r2SCAN+rVV10 run on amorphous HfO2 surface bearing 6.7 OH groups per nm², reaction O-[C4H12NSi]* + HfCp2Me2 → O-Hf(C5H5)2Me* + [C4H12NSi]Me (HfCp2Me2 = bis(cyclopentadienyl)dimethylhafnium) at a full inhibitor layer of bis(dimethylamino)dimethylsilane (bound by SiMe2(NMe2)2 + H* → SiC4H12N* + C2H7N; 1.7 per nm²), less one molecule per cell,, 1.19 nm² supercell (remark: an unconfirmed saddle; one patch of a glass that a learned potential made; other bonds change too) finished: interatomic distance between the reacting silicon and carbon atoms at the transition state = 2.34 angstrom, interatomic distance between the reacting hafnium and oxygen atoms at the transition state = 2.46 angstrom, interatomic distance between the reacting silicon and oxygen atoms at the transition state = 1.72 angstrom, interatomic distance between the reacting hafnium and carbon atoms at the transition state = 2.41 angstrom